DFT results

compound  symmetry  theory  m<sub>h</sub>* (harmonic average over directions) [m_0]
CdMg<sub>2</sub>PbSSe<sub>2</sub>Te  P1  r²SCAN+rVV10  0.630